With r2SCAN+rVV10, we obtain for a neutral H interstitial in CoSe [P-3m1] (36-atom cell) a displacement d<sub>max</sub> of the most displaced host atom of 0.168 Å.
With DFT-r2SCAN, we obtain for a neutral H interstitial in Cd2HgS3 [P63mc] (36-atom cell) a displacement d<sub>max</sub> of the most displaced host atom of 0.706 Å.